Relaxed structures from a DFT study of interstitial O near the interface of amorphous ZrO2 on amorphous Al2O3

They can include metastable forms and reference structures, such as a clean host or a free molecule. Learned potentials proposed many of the starting structures, and made any amorphous part.

A periodic cell (Al52O159Zr40, charge +1, net moment 1 μB), relaxed in r2SCAN:
251
Lattice="11 0 0 0 11 0 0 0 23.5601" pbc="T T T"
O 0.733 4.486 0.073
Zr 0.053 6.515 0.155
Zr 1.145 9.455 0.28
Zr 4.613 2.223 0.42
O 2.342 0.131 0.457
O 9.613 3.064 0.487
O 3.889 5.327 0.469
O 6.973 7.139 0.485
Zr 8.101 1.789 0.794
O 9.902 8.123 0.976
Zr 7.957 8.793 0.982
Zr 4.43 9.972 0.986
O 8.504 10.884 1.337
O 4.348 7.708 1.406
O 1.387 7.616 1.45
O 0.847 1.884 1.593
O 7.489 4.907 1.556
O 6.239 9.694 1.741
Zr 5.439 5.715 1.899
O 4.333 0.999 1.977
O 5.017 3.601 2.032
Zr 0.025 3.744 2.1
O 10.245 5.735 2.069
O 0.577 9.936 2.205
O 3.174 9.791 2.579
Zr 2.001 0.552 2.727
O 6.974 1.582 2.651
O 1.708 4.242 2.937
Zr 10.669 8.108 2.9
O 8.517 8.901 3.062
Zr 2.995 7.842 3.189
Zr 8.406 5.339 3.346
O 3.972 6.077 3.343
O 6.756 6.68 3.311
Zr 7.424 10.678 3.269
Zr 5.13 2.308 3.604
O 9.613 3.527 3.582
O 1.283 6.903 3.942
O 3.243 1.569 4.09
O 7.12 3.908 4.128
O 8.934 0.56 4.346
O 9.521 6.943 4.316
O 0.935 0.697 4.446
Zr 2.663 4.887 4.509
O 6.169 9.71 4.542
O 4.455 3.902 4.698
O 0.094 9.006 4.753
Zr 7.528 7.887 4.905
Zr 8.463 2.438 4.989
O 3.488 8.44 5.018
O 6.323 1.891 5.372
O 1.737 3.383 5.584
Zr 10.407 10.729 5.577
O 7.623 5.937 5.665
Zr 0.216 7.132 5.746
O 8.696 9.333 5.801
Zr 6.143 4.335 5.934
Zr 2.286 1.381 5.96
O 4.645 6.018 6.097
O 1.864 5.926 6.226
Zr 4.767 9.422 6.168
O 4.12 0.39 6.29
O 10.113 1.91 6.255
O 10.322 5.432 6.444
O 6.446 8.261 6.621
O 7.986 3.475 6.69
O 1.278 10.811 6.783
O 4.837 3.262 7.225
Zr 0.777 4.13 7.246
O 4.197 5.896 7.325
O 7.729 0.773 7.549
Zr 5.685 1.363 7.488
O 0.869 8.114 7.452
Zr 8.56 5.39 7.61
O 9.882 10.521 7.633
Zr 7.836 9.528 7.672
O 1.667 2.337 7.888
O 6.544 5.181 7.913
O 8.883 7.508 7.973
O 3.65 8.806 7.986
O 5.81 10.287 7.978
Zr 2.538 7.109 8.093
Zr 9.427 1.665 8.21
O 10.051 3.764 8.425
Zr 0.658 9.992 8.54
O 1.485 5.378 8.655
O 3.979 0.986 8.926
Zr 5.107 4.299 9.003
O 6.153 2.446 9.226
O 0.003 0.845 9.5
O 8.424 9.515 9.644
Zr 4.3 10.049 9.595
O 8.599 5.574 9.66
O 4.127 6.07 9.684
Zr 2.233 1.8 9.817
O 3.243 3.651 9.811
O 2.158 10.464 9.89
Zr 9.402 7.507 10.009
O 8.908 2.21 10.122
O 2.134 7.404 10.119
O 0.012 8.786 10.085
O 5.809 8.526 10.205
Zr 9.621 4.076 10.646
Zr 2.161 5.29 10.59
O 0.849 3.689 10.685
O 5.771 10.996 10.768
Zr 5.578 1.963 11.115
O 5.631 4.104 11.078
O 10.639 6.099 11.135
Zr 4.61 7.27 11.227
Zr 7.261 9.713 11.272
Zr 10.157 0.871 11.462
O 3.662 1.64 11.476
O 3.625 9.056 11.453
Zr 1.512 8.971 11.602
O 8.415 7.92 11.678
O 1.253 1.426 11.805
O 8.196 0.417 11.991
O 8.291 4.479 12.21
O 3.198 6.028 12.243
O 10.159 2.731 12.293
Al 6.571 4.811 12.324
O 6.228 6.559 12.287
O 10.925 10.124 12.319
Al 0.867 3.161 12.411
Al 2.717 1.226 12.938
O 6.448 2.167 12.949
Al 10.766 6.301 12.903
O 1.115 7.497 13.057
O 0.693 4.803 13.216
Al 7.566 7.396 13.201
O 6.911 9.133 13.233
O 2.104 10.461 13.412
Al 8.105 1.395 13.557
O 2.232 2.924 13.555
O 9.112 6.364 13.739
O 4.239 0.65 13.825
O 9.802 0.758 13.892
Al 2.725 6.646 13.857
O 6.626 4.627 14.088
Al 0.308 10.697 14.072
Al 8.417 4.583 14.185
O 3.575 8.214 14.161
Al 5.599 1.566 14.402
Al 3.579 10.032 14.448
O 8.648 2.851 14.505
O 7.007 0.518 14.749
O 4.373 5.876 14.669
Al 1.532 4.104 14.852
O 6.77 7.313 14.946
Al 6.841 9.753 14.89
O 0.868 1.218 15.06
Al 10.228 2.14 15.108
Al 4.918 7.54 15.206
Al 5.388 4.623 15.324
O 1.933 5.851 15.275
O 10.819 9.656 15.411
O 10.836 3.854 15.496
O 5.178 9.516 15.489
O 5.196 2.819 15.59
O 8.228 9.192 15.831
O 8.432 5.225 15.987
O 3.06 10.813 15.965
Al 8.211 7.316 16.092
Al 2.18 1.347 16.227
O 2.383 3.203 16.175
O 9.982 7.091 16.399
O 9.675 1.233 16.523
Al 9.334 10.432 16.541
Al 10.243 5.199 16.627
Al 0.054 8.463 16.694
O 4.301 7.352 16.861
Al 2.256 6.26 17.013
O 5.842 4.898 17.068
Al 4.341 10.298 17.183
O 1.625 7.93 17.343
Al 5.496 2.393 17.351
O 5.301 0.717 17.518
Al 7.629 4.671 17.514
O 7.237 2.856 17.554
O 0.705 5.525 17.571
Al 8.519 1.673 17.742
O 7.358 7.148 17.671
O 10.333 9.69 17.825
O 8.013 10.999 17.776
O 2.447 1.545 17.936
Al 2.505 3.387 17.966
Al 5.612 7.609 17.992
O 9.562 4.365 18.108
O 3.167 5.177 18.093
O 5.521 9.327 18.208
O 2.97 10.071 18.397
O 4.368 3.15 18.575
Al 4.875 4.965 18.623
Al 6.866 10.261 18.847
Al 2.125 8.662 18.875
O 1.132 3.549 19.133
Al 0.119 5.058 19.238
O 9.146 2.039 19.319
O 7.605 5.123 19.263
O 5.303 6.564 19.343
Al 2.654 0.506 19.437
Al 8.036 6.968 19.423
Al 10.666 10.365 19.426
O 9.764 6.838 19.643
O 7.681 8.867 19.634
O 0.829 0.618 19.73
Al 8.79 3.82 19.761
O 0.675 8.981 19.848
O 1.105 6.209 20.246
O 3.034 7.902 20.16
O 6.683 0.416 20.257
Al 0.946 2.294 20.359
O 5.32 4.399 20.417
O 2.704 1.993 20.472
Al 3.94 3.198 20.564
Al 0.011 7.55 20.613
O 9.425 10.767 20.584
Al 8.251 1.257 20.695
O 10.223 4.225 20.728
O 3.722 10.637 20.756
O 7.803 3.004 21.021
Al 2.696 6.295 21.005
Al 5.783 6.042 21.095
O 7.288 6.98 21.13
O 2.965 4.522 21.341
Al 7.234 8.715 21.323
Al 3.966 8.892 21.324
Al 5.262 0.286 21.425
O 5.025 2.204 21.588
O 5.652 9.364 21.656
Al 6.349 3.427 21.807
O 4.396 6.922 21.863
O 0.407 2.382 22.066
O 0.116 8.066 22.319
Al 9.473 10.614 22.338
O 8.423 1.008 22.482
Al 10.33 3.833 22.517
O 6.434 5.036 22.504
O 8.351 9.265 22.566
O 2.048 6.382 22.746
O 9.416 5.486 22.921
O 3.165 8.863 23.02
O 0.037 10.93 23.033
Al 2.516 4.529 23.111
O 5.131 0.338 23.215
Al 1.264 1.502 23.419
O 2.746 2.757 23.423
O 6.551 2.699 23.497
Al 7.748 5.645 23.488
Al 3.569 7.052 23.485

A periodic cell (Al52O159Zr40, charge +2), relaxed in r2SCAN:
251
Lattice="11 0 0 0 11 0 0 0 23.5601" pbc="T T T"
O 0.734 4.471 0.099
Zr 0.037 6.491 0.148
Zr 1.112 9.425 0.278
Zr 4.618 2.203 0.43
O 3.889 5.311 0.445
O 2.333 0.084 0.522
O 9.619 3.054 0.5
O 7.016 7.142 0.512
Zr 8.106 1.785 0.797
O 9.972 8.182 0.983
Zr 7.976 8.812 0.997
Zr 4.427 9.96 1.025
O 4.341 7.7 1.363
O 8.51 10.888 1.384
O 1.446 7.553 1.46
O 0.859 1.869 1.635
O 7.492 4.888 1.556
O 6.245 9.693 1.756
Zr 5.441 5.675 1.865
O 4.303 0.979 2
O 5.019 3.587 2.036
Zr 0.027 3.733 2.133
O 10.234 5.771 2.082
O 0.654 9.863 2.256
O 6.947 1.575 2.627
O 3.261 9.723 2.744
Zr 2.027 0.517 2.756
Zr 10.642 8.079 2.939
O 1.672 4.254 2.993
Zr 2.914 7.731 3.007
O 8.519 8.896 3.08
O 3.894 6.025 3.227
Zr 8.383 5.33 3.347
O 6.726 6.654 3.33
Zr 7.421 10.706 3.304
Zr 5.137 2.295 3.622
O 9.569 3.539 3.595
O 1.271 6.897 4.001
O 3.251 1.556 4.122
O 7.067 3.925 4.178
O 8.945 0.601 4.339
O 9.498 6.94 4.346
O 0.942 0.708 4.463
Zr 2.669 4.877 4.581
O 6.147 9.662 4.562
O 4.446 3.874 4.716
O 0.076 8.995 4.796
Zr 7.532 7.913 4.902
Zr 8.409 2.461 5.04
O 3.523 8.242 5.127
O 6.357 1.728 5.319
O 1.716 3.384 5.623
Zr 10.413 10.752 5.573
O 7.599 5.995 5.703
O 4.405 6.052 5.726
Zr 0.185 7.128 5.801
O 8.693 9.384 5.787
Zr 6.061 4.531 5.935
Zr 2.3 1.396 5.984
O 4.042 7.26 6.223
O 4.151 0.407 6.317
O 10.068 1.962 6.287
O 1.839 5.894 6.306
Zr 4.887 9.482 6.296
O 10.273 5.431 6.479
O 7.824 3.532 6.713
O 6.527 8.308 6.686
O 1.302 10.826 6.788
O 4.834 3.329 7.228
Zr 0.736 4.137 7.284
Zr 5.732 1.43 7.474
O 0.9 8.113 7.48
O 7.766 0.792 7.583
Zr 8.494 5.402 7.634
O 9.929 10.513 7.634
Zr 7.908 9.555 7.692
O 1.634 2.353 7.923
O 6.397 5.337 7.895
O 8.929 7.521 7.971
O 3.588 8.921 8.037
O 5.838 10.34 7.973
Zr 2.576 7.099 8.088
Zr 9.475 1.646 8.257
O 9.993 3.762 8.439
Zr 0.72 9.998 8.555
O 1.408 5.443 8.688
O 3.998 1.058 8.927
Zr 5.101 4.272 9.042
O 6.193 2.473 9.236
O 4.143 6.141 9.359
O 0.009 0.823 9.531
Zr 4.292 10.123 9.624
O 8.567 5.589 9.668
O 8.478 9.529 9.665
Zr 2.233 1.844 9.845
O 3.205 3.734 9.837
O 2.178 10.523 9.933
Zr 9.435 7.518 10.004
O 2.214 7.428 10.139
O 0.066 8.775 10.09
O 8.909 2.191 10.152
O 5.824 8.563 10.157
Zr 2.035 5.322 10.622
O 0.813 3.655 10.665
Zr 9.585 4.063 10.657
O 5.804 0.019 10.763
Zr 5.614 1.966 11.142
O 5.596 4.126 11.086
O 10.677 6.08 11.111
Zr 4.581 7.267 11.058
Zr 7.273 9.706 11.274
O 3.667 9.064 11.441
Zr 10.156 0.87 11.497
O 3.688 1.662 11.481
Zr 1.543 8.994 11.63
O 8.43 7.907 11.666
O 1.267 1.434 11.818
O 8.194 0.415 12.005
O 8.255 4.476 12.192
O 3.25 6.03 12.172
O 6.194 6.595 12.229
O 10.159 2.747 12.316
Al 6.539 4.855 12.324
O 10.935 10.122 12.329
Al 0.871 3.155 12.414
Al 2.736 1.233 12.946
Al 10.777 6.302 12.894
O 6.452 2.168 12.971
O 1.138 7.486 13.02
O 0.755 4.823 13.156
Al 7.552 7.392 13.18
O 6.94 9.138 13.228
O 2.118 10.459 13.405
Al 8.104 1.388 13.575
O 2.242 2.924 13.56
O 9.123 6.342 13.712
O 4.249 0.643 13.824
Al 2.773 6.62 13.821
O 9.813 0.764 13.885
O 6.624 4.647 14.08
Al 0.318 10.698 14.084
Al 8.412 4.579 14.182
O 3.566 8.209 14.16
Al 5.602 1.555 14.421
Al 3.588 10.022 14.45
O 8.644 2.849 14.511
O 4.385 5.871 14.641
O 7.013 0.509 14.76
Al 1.558 4.103 14.851
O 6.779 7.313 14.929
Al 6.851 9.742 14.892
O 0.874 1.216 15.062
Al 10.234 2.144 15.105
Al 4.92 7.54 15.192
Al 5.391 4.622 15.325
O 1.957 5.849 15.251
O 10.823 9.652 15.41
O 10.845 3.868 15.452
O 5.184 9.504 15.48
O 5.2 2.819 15.595
O 8.232 9.186 15.839
O 8.436 5.223 15.981
O 3.068 10.809 15.963
Al 8.214 7.314 16.091
Al 2.186 1.341 16.233
O 2.388 3.197 16.179
O 9.989 7.086 16.387
O 9.675 1.231 16.518
Al 9.336 10.427 16.549
Al 10.25 5.2 16.613
Al 0.061 8.457 16.691
O 4.305 7.332 16.848
Al 2.276 6.258 16.998
O 5.847 4.896 17.066
Al 4.343 10.296 17.187
O 1.63 7.922 17.34
Al 5.503 2.388 17.355
O 5.314 0.71 17.515
Al 7.635 4.669 17.513
O 0.721 5.508 17.548
O 7.243 2.855 17.551
Al 8.521 1.67 17.743
O 7.36 7.139 17.668
O 10.342 9.683 17.825
O 8.021 10.993 17.787
O 2.458 1.539 17.939
Al 2.511 3.383 17.968
Al 5.612 7.598 17.986
O 9.575 4.365 18.105
O 3.175 5.171 18.094
O 5.522 9.316 18.202
O 2.972 10.066 18.399
O 4.378 3.143 18.583
Al 4.883 4.956 18.623
Al 6.864 10.254 18.849
Al 2.125 8.655 18.873
O 1.139 3.537 19.134
Al 0.127 5.041 19.217
O 9.137 2.039 19.324
O 7.61 5.114 19.265
O 5.313 6.555 19.343
Al 2.654 0.499 19.441
Al 8.032 6.964 19.426
Al 10.67 10.361 19.424
O 9.758 6.835 19.642
O 7.671 8.857 19.643
O 0.83 0.616 19.735
Al 8.795 3.816 19.769
O 0.677 8.977 19.853
O 1.104 6.198 20.224
O 3.032 7.891 20.156
O 6.68 0.407 20.268
Al 0.954 2.29 20.37
O 5.329 4.389 20.43
O 2.71 1.982 20.478
Al 3.949 3.183 20.564
Al 0.012 7.538 20.601
O 9.427 10.765 20.583
Al 8.246 1.254 20.699
O 10.238 4.205 20.735
O 3.721 10.629 20.763
O 7.812 3.005 21.042
Al 2.691 6.275 20.984
Al 5.786 6.034 21.096
O 7.293 6.969 21.145
O 2.963 4.504 21.337
Al 7.232 8.707 21.334
Al 3.957 8.886 21.325
Al 5.26 0.271 21.438
O 5.027 2.192 21.607
O 5.647 9.352 21.672
Al 6.349 3.424 21.817
O 4.393 6.913 21.851
O 0.421 2.362 22.087
O 0.114 8.043 22.317
Al 9.479 10.609 22.329
O 8.424 0.995 22.492
Al 10.338 3.805 22.524
O 6.423 5.035 22.527
O 8.357 9.262 22.578
O 2.033 6.357 22.729
O 9.421 5.473 22.925
O 3.136 8.853 23.02
Al 2.51 4.506 23.103
O 0.034 10.921 23.058
O 5.113 0.314 23.237
O 2.747 2.732 23.438
Al 3.558 7.034 23.448
Al 1.27 1.488 23.456
O 6.55 2.689 23.506
Al 7.753 5.643 23.486

A periodic cell (Al52O159Zr40, charge +2), relaxed in r2SCAN:
251
Lattice="11 0 0 0 11 0 0 0 23.5601" pbc="T T T"
Al 3.347 7.1 -0.002
O 0.75 4.477 0.077
Zr 0.043 6.518 0.104
Zr 1.181 9.457 0.325
Zr 4.659 2.243 0.385
O 7.057 7.306 0.446
O 2.401 0.133 0.495
O 9.671 3.066 0.481
O 3.743 5.388 0.519
Zr 8.17 1.806 0.786
Zr 4.542 9.963 0.976
O 10.021 8.136 1.131
Zr 8.068 8.888 1.187
O 1.606 7.562 1.252
O 4.436 7.736 1.334
O 7.536 5.002 1.377
O 8.549 10.935 1.504
O 0.925 1.865 1.603
Zr 5.456 5.74 1.742
O 5.088 3.668 1.935
O 4.375 1.083 1.978
O 6.265 9.761 1.983
Zr 0.127 3.721 2.114
O 10.381 5.734 2.057
O 0.785 9.821 2.325
O 7.054 1.701 2.603
O 3.368 9.845 2.607
Zr 2.156 0.567 2.707
Zr 10.953 7.893 2.99
O 1.709 4.18 3.127
Zr 8.436 5.266 3.126
O 6.861 6.689 3.236
Zr 3.242 7.867 3.178
O 8.511 9.055 3.253
O 4.177 6.084 3.358
O 9.562 3.476 3.458
Zr 7.429 10.876 3.464
Zr 5.2 2.424 3.554
O 1.603 6.905 3.743
O 3.326 1.586 4.103
O 7.101 4.061 4.217
O 9.491 6.863 4.235
O 1.032 0.776 4.458
O 9.019 0.554 4.571
Zr 2.669 5.076 4.612
O 4.457 3.92 4.667
Zr 7.607 7.862 4.757
O 0.154 8.841 4.835
O 3.742 8.482 5.02
O 6.489 1.506 5.069
Zr 8.428 2.572 5.069
O 6.508 9.608 5.107
Zr 10.681 10.654 5.456
O 1.953 3.455 5.771
O 7.342 6.217 5.938
Zr 2.431 1.461 5.968
Zr 5.801 4.794 5.973
O 1.364 5.974 6.095
O 8.926 8.825 6.09
O 4.24 0.471 6.229
Zr 10.54 7.217 6.207
O 10.124 2.416 6.265
O 9.916 5.22 6.269
Zr 4.747 9.536 6.318
O 3.992 5.923 6.406
O 7.475 3.47 6.688
O 1.425 10.86 6.769
Zr 0.515 4.159 7.045
O 4.747 3.243 7.159
Zr 5.923 1.567 7.278
O 0.968 8.129 7.441
O 6.405 8.309 7.446
O 7.982 0.972 7.453
O 10.053 10.601 7.5
Zr 2.689 6.87 7.645
Zr 7.965 9.906 7.587
Zr 8.329 5.247 7.717
O 9.408 7.104 7.949
O 1.113 2.358 8.006
O 6.273 5.219 8.031
O 3.638 8.835 7.967
O 5.893 10.607 7.961
Zr 9.824 1.733 8.232
O 9.849 3.887 8.485
O 1.4 5.449 8.502
Zr 0.786 9.867 8.513
O 6.283 7.634 8.661
O 3.661 1.018 8.76
Zr 4.925 4.133 9.029
O 6.065 2.357 9.227
O 3.95 6.04 9.372
O 8.386 9.445 9.473
Zr 4.212 10.192 9.512
O 0.043 0.673 9.595
Zr 2.091 1.817 9.788
O 3.043 3.659 9.771
O 8.392 5.583 9.756
O 5.771 8.508 9.823
Zr 9.432 7.426 9.993
O 2.15 10.379 9.961
O 9.009 2.13 10.083
O 0.007 8.748 10.068
O 2.196 7.439 10.293
Zr 1.952 5.368 10.452
O 0.701 3.728 10.668
Zr 9.516 4.057 10.666
O 5.75 10.915 10.719
Zr 4.37 7.198 11.041
O 5.504 4.037 11.081
O 10.619 6.087 11.113
Zr 5.619 1.899 11.182
Zr 7.316 9.746 11.233
O 3.688 1.581 11.408
O 3.802 9.068 11.384
Zr 10.164 0.875 11.501
O 8.361 7.94 11.601
Zr 1.537 8.985 11.607
O 1.246 1.473 11.79
O 8.147 0.429 11.95
O 6.122 6.604 12.135
O 8.173 4.426 12.184
O 3.201 5.943 12.171
O 10.115 2.743 12.317
Al 6.46 4.859 12.268
O 10.904 10.104 12.318
Al 0.828 3.204 12.4
Al 2.727 1.257 12.906
Al 10.746 6.306 12.911
O 6.43 2.141 13.006
O 1.11 7.474 13.041
Al 7.479 7.391 13.119
O 0.648 4.811 13.222
O 6.9 9.161 13.158
O 2.104 10.473 13.348
O 2.21 2.936 13.53
Al 8.078 1.394 13.58
O 9.055 6.351 13.655
O 4.21 0.676 13.843
Al 2.73 6.606 13.815
O 9.782 0.757 13.86
O 6.575 4.701 14.036
Al 8.354 4.58 14.141
O 3.526 8.211 14.126
Al 0.298 10.689 14.07
Al 3.549 10.026 14.42
Al 5.581 1.537 14.488
O 8.614 2.856 14.511
O 7.01 0.483 14.749
O 4.352 5.911 14.657
Al 1.523 4.078 14.854
O 6.751 7.356 14.89
Al 6.834 9.714 14.855
O 0.841 1.204 15.061
Al 10.202 2.132 15.112
Al 4.885 7.574 15.189
Al 5.379 4.672 15.312
O 1.933 5.822 15.253
O 5.157 9.509 15.434
O 10.806 9.641 15.393
O 10.828 3.827 15.495
O 5.197 2.895 15.555
O 8.219 9.178 15.813
O 2.99 10.738 15.945
O 8.406 5.232 15.957
Al 8.199 7.307 16.071
Al 2.172 1.307 16.225
O 2.382 3.171 16.166
O 9.984 7.073 16.349
O 9.607 1.201 16.502
Al 9.316 10.4 16.545
Al 10.227 5.184 16.599
Al 0.06 8.444 16.666
O 4.353 7.396 16.87
Al 2.226 6.23 16.994
O 5.856 4.914 17.066
Al 4.352 10.289 17.134
O 5.239 0.774 17.222
Al 5.48 2.437 17.302
O 1.632 7.91 17.315
Al 7.643 4.648 17.504
O 0.69 5.497 17.545
O 7.226 2.84 17.551
O 7.384 7.181 17.682
Al 8.475 1.624 17.756
O 10.341 9.663 17.811
O 8.023 10.932 17.846
O 2.461 1.52 17.931
Al 2.525 3.363 17.952
Al 5.647 7.655 18.009
O 9.547 4.347 18.083
O 3.186 5.183 18.071
O 5.58 9.388 18.206
O 3.013 10.056 18.389
O 4.38 3.154 18.573
Al 4.898 4.99 18.622
Al 2.154 8.642 18.845
Al 6.961 10.152 18.972
O 1.156 3.532 19.119
Al 0.133 5.032 19.216
O 9.122 2.021 19.321
O 7.611 5.105 19.261
Al 2.678 0.48 19.436
O 5.367 6.594 19.375
Al 10.694 10.347 19.408
Al 8.011 6.914 19.475
O 0.848 0.603 19.732
O 9.739 6.83 19.669
Al 8.802 3.802 19.755
O 7.622 8.736 19.813
O 0.706 8.967 19.824
O 3.069 7.89 20.125
O 1.113 6.221 20.166
O 6.711 0.387 20.29
Al 0.982 2.282 20.353
O 5.347 4.404 20.411
O 2.737 1.97 20.463
Al 3.969 3.185 20.543
Al 0.013 7.548 20.592
O 9.435 10.716 20.565
Al 8.273 1.248 20.725
O 10.249 4.204 20.706
O 3.766 10.611 20.761
Al 2.689 6.29 20.959
O 7.836 3.02 21.058
Al 5.693 6.04 21.155
O 2.989 4.515 21.302
O 7.32 6.844 21.331
Al 3.971 8.855 21.347
Al 5.292 0.261 21.443
Al 7.242 8.61 21.545
O 5.052 2.2 21.585
Al 6.365 3.437 21.825
O 5.658 9.322 21.757
O 4.326 6.934 21.907
O 0.445 2.376 22.059
O 0.049 8.092 22.303
Al 9.539 10.57 22.316
O 8.497 0.974 22.494
Al 10.351 3.822 22.509
O 6.261 5.033 22.612
O 1.964 6.353 22.628
O 8.396 9.28 22.699
O 9.427 5.499 22.868
O 3.124 8.892 23.011
Al 2.502 4.525 23.064
O 0.075 10.934 23.063
O 5.219 0.347 23.236
Al 7.718 5.838 23.251
Al 1.304 1.496 23.416
O 2.78 2.759 23.394
O 6.609 2.676 23.476
